Q: What does harmonic transition-state theory on RPBE//rev-vdW-DF2 give for CH3C(CH)O* + O* → CH3C(C)O* + OH* on Ru(10-15)?
A: The log10 of the forward rate coefficient in s⁻¹ per surface site at 200 °C, for unit coverages of the reactants is 1.4, the log10 of the forward rate coefficient in s⁻¹ per surface site at 300 °C, for unit coverages of the reactants is 3.5, the log10 of the forward rate coefficient in s⁻¹ per surface site at 400 °C, for unit coverages of the reactants is 5.0 and the 300 °C reverse rate constant per site at unit coverages, log10(k/s⁻¹) is -0.5.

Q: What does harmonic transition-state theory on r2SCAN+rVV10//rev-vdW-DF2 give for the elementary step N2H4* + F* ⟶ NH2NH* + HF* on F-precovered Mo(110) at 10.7 F per nm² (slab cell with a surface area of 1.12 nm²) (remark: the same calculation in rev-vdW-DF2 missed its lab check on clean surfaces' barriers; the layer rearranges into a higher form than its reference, and a lower one may exist; the layer has a lower arrangement that the search missed)?
A: The log10 of the forward rate coefficient in s⁻¹ per surface site at 200 °C, for unit coverages of the reactants is 1.4, the log10 of the forward rate coefficient in s⁻¹ per surface site at 300 °C, for unit coverages of the reactants is 3.4 and the log10 of the forward rate coefficient in s⁻¹ per surface site at 400 °C, for unit coverages of the reactants is 4.8.